{"compound": "S diffusion in bulk Rh", "method": "DFT (PBEsol)", "remark": "the same calculation in r2SCAN missed its lab check", "vacancy-mediated migration barrier of substitutional S on Rh sites, as an S–vacancy pair [eV]": 1.11, "migration barrier of the S interstitial or interstitialcy [eV]": 1.97}